First-principles data

A free-standing (112̄0) nanofilm (thickness 2.94 nm) of TaN (P6̄m2) (number of atomic layers: 20, T: 300 K, transport axis: [0001]) was studied in PBEsol on rescaled r2SCAN geometries (remark: not checked against measurements), where its ballistic conductance per unit width equals 7.16 G₀/nm, its area-normalized ballistic conductance equals 0.190 ×10¹⁵ S/m², its ballistic conductance per unit area relative to bulk equals 5.94, its CRTA conductivity divided by the bulk value at identical τ equals 5.52 and its percentage of ballistic conductance carried by majority-spin electrons equals 58 %. Within r2SCAN+rVV10, a gain peak (mostly the O-H stretch of weakly hydrogen-bonded OH bonded to Si) in the infrared difference spectrum (after less before, reacting groups only, field normal to the surface, 20 cm-1 line width) of the step O-SiMe3* + HfCl4 → O-HfCl3* + SiMe3Cl (earlier: SiMe3(NMe2) binds at O-H and loses NMe2 as HNMe2) on (101)-oriented alpha-cristobalite SiO₂ with 4.9 Q3 Si-OH surface sites per nm² (cell area 1.6 nm²) (remark: not checked against measurements; the product may have lower forms) is found to have an IR intensity gained per cell (single-line equivalent at equal height) of 63 km/mol. Vacancy-assisted Sc migration in TiSi (Pnma) (Ti-site substitution plus Ti vacancy, b < c < a cell convention) was studied in optB86b-vdW on r2SCAN geometries (remark: not checked against measurements; activation energies built on it missed their lab check), where its diffusion barrier along [010] equals 3.11 eV, its upper bound on the barrier to 3D long-range migration, Em equals 3.56 eV and its peak energy of the highest impurity–vacancy exchange step, measured from the most strongly bound impurity–vacancy pair equals 3.06 eV. An interstitial Ni atom complexed with a substitutional In dopant in Si (charge 0, spin 1/2, about Cs symmetry, nucleus: In with 4 Si at 2.48 to 2.68 Å and 1 Ni at 2.53 Å, part of the defect, 2.53 Å from the atom with the most spin) was studied in r2SCAN on HSE06 geometries (remark: the isotropic part lacks core polarization; in a test radical the isotropic part was over 25% off the all-electron value), where its ¹¹⁵In isotropic hyperfine constant equals -26.7 MHz and its ¹¹⁵In dipolar hyperfine coupling T (A∥ = A_iso + 2T) equals 58.5 MHz. An O atom (bonded to 3 In and 1 Ga at 2.04 to 2.40 Å) in amorphous InGaO_x (In/Ga = 3/1) (no defects, quench #5) was studied in LAK on r2SCAN geometries (remark: such values missed their lab check; a learned potential made the glass), where its nuclear quadrupole coupling constant C_Q of ¹⁷O equals -2.35 MHz. A Ga atom (bonded to 3 N at 1.86 to 1.87 Å; 2.4 Å from the defect's centre; 6.0 Å into the Al0.25Ga0.75N from the interface at the N face (000-1) of GaN) at an N vacancy (charge +3; 6.1 Å into the Al0.25Ga0.75N from the interface at the Ga face (0001) of GaN) in a stack of Al₀.₂₅Ga₀.₇₅N grown pseudomorphically on GaN(0001) was studied in HSE06 ΔSCF (remark: atoms' shifts narrowly missed their lab check; one small model of the interface; the alloy is an ordered stand-in; includes this model's interface dipole), where its Ga 2p core-level shift relative to the mean binding energy inside defect-free GaN equals 2.03 eV. Within r2SCAN with semicore states, an O atom (bonded to 3 In at 2.06 to 2.12 Å) (the lower in coupling of 2 such) in amorphous In₂O₃ (a-In₂O₃) (no defects, quench #6) (remark: such values missed their lab check; a learned potential made the glass) is found to have a nuclear quadrupole coupling constant C_Q of ¹⁷O of 4.96 MHz. Within r2SCAN, a Zn atom (bonded to 4 O; 3.53 Å from the defect) at an O vacancy (charge +2; the missing O was bonded to 1 In and 3 Zn; nearest metals Zn at 2.1 Å, Zn at 2.1 Å, In at 2.5 Å, Zn at 2.8 Å and In at 3.3 Å) in amorphous InZnO_x (In/Zn = 1/3) (remark: not checked against measurements; a learned potential made the glass; without the cell's charged background, about 0.2 eV higher per unit of positive charge; with the core hole its sign may differ) is found to have an initial-state ΔBE(Zn 1s) vs. the Zn mean in the defect-free film of -0.43 eV and a defect-induced initial-state shift in the Zn 1s binding energy of the same atom of -0.06 eV. Within optB88-vdW on rev-vdW-DF2 geometries, an ordered monolayer of the phosphonic acid C7H9O3P (R-PO(OH)2 → RPO3H* + H*, R = benzyl, H* on a surface anion) on pristine GaN(101̄0) (2.43 molecules/nm², 2 per cell) (remark: this kind of calculation missed its lab check; such changes were mostly too negative; protons moved, so the layer isn't quite the equation's product) is found to have a vacuum level shift ΔE_vac on coating, excluding band bending of 0.32 eV. Within PBE0-D3(BJ)/SMD//B3LYP-D4, the Si-Si bond-cleavage reaction of Si(NH₂)₃-SiH₃ with OH⁻ in aqueous medium (Si-rich silicon nitride cluster model) (3 additional explicit water molecules, 1 M etchant, associative mechanism) (remark: this method missed its lab check) is found to have a Gibbs energy of activation at 25 °C taken as the largest increase from the reactants or any preceding minimum of 61.8 kJ/mol and a log10 k (Eyring, per bond, k in s⁻¹, 25 °C, 1 M etchant) of 2.0. the gas-phase ligand exchange Rh(C2H5)Cl2 + Zn(C2H5)2 → Rh(C2H5)2Cl + Zn(C2H5)Cl was studied in ωB97X-D3(BJ) (remark: a ground state's spin is unsure), where its r(Rh–Cl) of the reacting bond in the first reactant equals 2.20 Å, its Rh-Cl Mayer BO (reacting bond, reactant 1) equals 0.96 and its Hirshfeld atomic charge on rhodium in reactant 1 equals 0.39 e. the aqueous cleavage of the Si-H bond of SiH(GeH3)2-H (a cluster model of SiGe) by water (helped by NH3) (3 further explicit waters, etchant at 1 mol/L, associative path) was studied in ωB97M-V/SMD//B3LYP-D4 (remark: this method missed its lab check; no saddle was found, so a constrained structure stands in for it), where its G(TS2) − G(separated reactants) for the Si–H bond-breaking step at 25 °C equals 102.8 kJ/mol. An O atom (neighbours Zn at 1.98 Å (which has 4 O), In at 2.11 Å (5 O), Zn at 2.14 Å (4 O), In at 2.19 Å (5 O)) in amorphous InZnO_x (In/Zn = 2/1) (defect-free quenched configuration #8, spectral broadening 1 eV, measured ZnO peak used as the energy calibration standard) was studied in LAK with a full core hole on r2SCAN geometries (remark: such values missed their lab check; a learned potential made the glass), where its photon energy at which the O K-edge absorption cross section first reaches 0.25 Mb equals 531.54 eV, its center of gravity of the O K-edge absorption from 528 to 548 eV equals 538.00 eV, its E_peak (O K-edge XAS, peak 1 of 4) equals 533.3 eV, its position of the 2nd of 4 oxygen K-edge absorption peaks equals 536.7 eV, its E_peak (O K-edge absorption, peak 3 of 4) equals 540.1 eV and its oxygen K-edge absorption peak energy (4th of 4 peaks) equals 545.9 eV. Within CCSD(T)//ωB97X-D3(BJ), the gas-phase ion-pair formation e⁻ + TePhCl → TeCl⁻ + Ph⁺ + e⁻ (remark: not checked against measurements) is found to have a thermochemical onset at 0 K of 8.64 eV. A Zn atom (bonded to 3 O; 2.13 Å from the defect) at an O vacancy holding two H (charge +2; as one H on metal and a hydroxyl; the missing O was bonded to 4 Zn; nearest metals Zn at 1.8 Å, Zn at 1.9 Å, Zn at 2.1 Å, Zn at 2.4 Å and Zn at 3.4 Å) in amorphous GaZnO_x (Ga/Zn = 1/2) was studied in r2SCAN (remark: not checked against measurements; a learned potential made the glass; without the cell's charged background, about 0.2 eV higher per unit of positive charge; with the core hole its sign may differ), where its initial-state ΔBE(Zn 1s) vs. the Zn mean in the defect-free film equals 0.97 eV and its defect-induced initial-state shift in the Zn 1s binding energy of the same atom equals 0.04 eV. an excess chlorine atom in a-W₆₄B₂₀N₁₆ (in one cell, at the most stable site, with nearby atoms W 2.43, W 2.43, W 2.44, W 2.54, N 2.72, N 2.76, W 2.84 Å away) was studied in r2SCAN (remark: a most stable site has a host atom moved to another place, and a lower one may have been missed; a learned potential made the glass), where its lowest of the three local vibrational mode (LVM) frequencies of Cl in the frozen host equals 236 cm-1, its vibrational wavenumber of Cl in the frozen host (intermediate of three modes) equals 305 cm-1 and its vibration frequency of the stiffest of the three chlorine modes in a static host equals 323 cm-1. An O atom (bonded to 2 Si at 1.61 to 1.63 Å with an angle of 171°; 2.7 Å from the defect's centre; 1.4 Å into the amorphous SiO2 from the interface at the C face (000-1) of 4H-SiC) at a C dangling bond (backed by three Si) with added F (charge 0; 0.2 Å into the 4H-SiC from the interface at the C face (000-1) of 4H-SiC) in a stack of nitrogen-containing SiO₂ on the ±(0001) surfaces of 4H-SiC was studied in HSE06 ΔSCF (remark: atoms' shifts narrowly missed their lab check; one small model of the interface), where its ΔEB(O 1s) relative to the same atom in the defect-free system equals -0.19 eV. Within ωB97M-V/C-PCM//B3LYP-D4, aqueous-phase Si–O bond rupture by H₂PO₄⁻ in a strained SiO₂ model (Si(OH)₂-O unit of the Si(OH)₂O(SiH₂O)₂ ring) (3 additional explicit water molecules, 1 M etchant, associative mechanism) (remark: this method missed its lab check) is found to have a Gibbs energy of activation at 25 °C taken as the largest increase from the reactants or any preceding minimum of 49.1 kJ/mol and a log10 k (Eyring, per bond, k in s⁻¹, 25 °C, 1 M etchant) of 4.2. Within PBEsol, F segregated at the Σ5 (310)[001] symmetric tilt grain boundary in fcc Au (0.54 nm² per solute atom) (remark: only its sign in r2SCAN was checked against measurements) is found to have a Rice-Wang embrittlement energy per solute atom, signed negative for embrittlers and positive for cohesion enhancers, solute at its lowest-energy site on either fracture surface of -0.91 eV. Within r2SCAN, an O atom (bonded to 3 Ga; 2.71 Å from the defect) at interstitial H (charge -1; as a hydroxyl; nearest metals Ga at 2.5 Å, Ga at 2.6 Å, Ga at 2.9 Å, Ga at 3.2 Å and Ga at 3.2 Å) in amorphous Ga₂O₃ (a-Ga₂O₃) (remark: not checked against measurements; a learned potential made the glass; it may ionize in a larger cell; metals trap two of the electrons; without the cell's charged background, about 0.2 eV higher per unit of positive charge; with the core hole its sign may differ) is found to have an initial-state ΔBE(O 1s) vs. the O mean in the defect-free film of -0.02 eV and a defect-induced initial-state shift in the O 1s binding energy of the same atom of -0.05 eV. the aqueous oxidation of the Si-C bond of Si(OH)2F-CH2SiH3 (a cluster model of SiC or SiCO) by H2O2 (3 further explicit waters, etchant at 1 mol/L, multistep oxidation) was studied in ωB97M-V/C-PCM//B3LYP-D4 (remark: this method missed its lab check; probably too high, as this functional overestimates saddles with a long O-O bond), where its relative Gibbs free energy of transition state 2 vs. separated reactants, C–O bond forming, Si–C and O–O bonds breaking and H transfer, at 25 °C equals 144.1 kJ/mol. Within HSE06 ΔSCF on r2SCAN+rVV10 geometries, a surface Al atom (bonded to 3 N, and to N of the adsorbate; level with the adsorbate-free surface's top heavy atom; one of 2 alike) beside adsorbed HfCp(NMe2)3 (with a ligand detached from its metal) on clean AlN(101̄0) surface (surface coverage 0.59 nm⁻²) (remark: its lab check passed, but had no case like this; partly dissociated, with a bond stretched by over 18%; at best metastable, as a reacted form is lower) is found to have a ΔBE(Al 2p3/2) vs. the substrate peak of 0.56 eV. Hf-doped GaN (P63mc, 6.25% of Ga sites substituted, 2.7×10²¹ cm⁻³) (periodic neutral impurities, r2SCAN lattice of the undoped host, spin-orbit coupling neglected) was studied in HSE06 on r2SCAN geometries (remark: not checked against measurements; the Fermi level is uncertain), where its penetration of the Fermi level into the conduction band equals 1.889 eV. Ir(COD)(Cp)(ads) → Ir(cyclo[CCH₂CH₂CHCHCH₂CH₂CH])(Cp)(ads) + H(ads) on Ir(100) (cod: 1,5-cyclooctadiene) was studied in harmonic transition-state theory on optB88-vdW//rev-vdW-DF2 (remark: the same calculation in rev-vdW-DF2 missed its lab check on barriers), where its log10 of the forward rate constant in s⁻¹ at 200 °C equals 6.4, its log10 of the forward rate constant in s⁻¹ at 300 °C equals 7.6, its log10 of the forward rate constant in s⁻¹ at 400 °C equals 8.4 and its log10 of the reactive sticking probability at 300 °C equals 0.0.